Computed values

- step HCHO* → CH2* + O* on hfac-precovered Rh(111) (1.3 hfac/nm²), 1.57 nm² cell, hfac: hexafluoroacetylacetonate: harmonic transition-state theory on r2SCAN+rVV10//rev-vdW-DF2 (remark: the same calculation in rev-vdW-DF2 missed its lab check on clean surfaces' barriers; the slab's lower magnetic state isn't used) log10 of the forward rate constant in s⁻¹ (200 °C) 1.5, log10 of the forward rate constant in s⁻¹ (300 °C) 3.6, log10 of the forward rate constant in s⁻¹ (400 °C) 5.1, log10 of the backward rate constant in s⁻¹ (300 °C, per site at unit coverages) -0.1
- decomposition of adsorbed IrO(CH2CHCH2) to adsorbed IrO and adsorbed CH2CHCH2 on the Ir(100) surface: harmonic transition-state theory on r2SCAN+rVV10//rev-vdW-DF2 (remark: the same calculation in rev-vdW-DF2 missed its lab check on barriers; DFT didn't follow the whole path) log10 of the forward rate constant in s⁻¹ (200 °C) 3.3, log10 of the forward rate constant in s⁻¹ (300 °C) 4.9, log10 of the forward rate constant in s⁻¹ (400 °C) 6.0, log10 of the backward rate constant in s⁻¹ (300 °C, per site at unit coverages) -4.0
- reaction MoCp2Cl2* → Mo(cyclo[CCHCHCHCH])CpCl2* + H* on Mo(110) precovered with 5.7 CH3 per nm², 1.75 nm² cell: harmonic transition-state theory on rev-vdW-DF2 (remark: this method missed its lab check on clean surfaces' barriers; an adsorbed state may be short-lived; may be too fast, as any rise to the separated fragments isn't counted) log10 of the forward rate constant in s⁻¹ (200 °C) 11.7, log10 of the forward rate constant in s⁻¹ (300 °C) 12.0, log10 of the forward rate constant in s⁻¹ (400 °C) 12.2
- reaction (CH3)2NNH2* → N(CH3)2* + NH2* on Ru(0001) precovered with 1.3 dmbd per nm², 1.59 nm² cell, dmbd: 2,3-dimethylbutadiene: harmonic transition-state theory on RPBE//rev-vdW-DF2 (remark: may be too fast, as any rise to the separated fragments isn't counted) log10 of the forward rate constant in s⁻¹ (200 °C) 9.4, log10 of the forward rate constant in s⁻¹ (300 °C) 10.1, log10 of the forward rate constant in s⁻¹ (400 °C) 10.5